Computed values

trigonal Bi3CuAg8 [P3m1] by HISS (remark: doubtful) → density of states within about 0.4 eV of the Fermi level 0.308 states/eV per atom
Ta3Co4Ge2Si2 [Immm], on the lattice of Zr3Co4Ge2Si2 by DFT (PBEsol) → density of states within about 0.4 eV of the Fermi level 0.599 states/eV per atom, shear modulus (Hill average) 92.38 GPa, Young's modulus (Hill average) 232.4 GPa, Poisson's ratio (Hill average) 0.258, longitudinal speed of sound in a polycrystal 5.192 km/s, transverse speed of sound in a polycrystal 2.965 km/s